Simulation summary

crystal  space group  method  E$_f$ [eV atom⁻¹]
CuAgSn  R$\bar{3}$m  r2SCAN  0.11